Calculated properties

Crystal, Case, Functional, Remark, Shortest In-O bond distance [angstrom], max. In-O bond distance [angstrom], Substrate–adsorbate bond distance d(In–I) [angstrom]
amorphous InGaZnO4 with 6.9 OH per nm², "surface In atom (bonded to 4 O, and to I of the adsorbate; 0.7 Å below the adsorbate-free surface's top heavy atom) beside reacted SiH2I2 (split into SiH2 (on O), I (on Zn) and I (on In)), coverage 0.86 per nm²", r²SCAN+rVV10, "one small patch, and a learned potential made the glass; the surface is metastable, as it has a lower form; other products may be lower", 2.05, 2.33, 2.74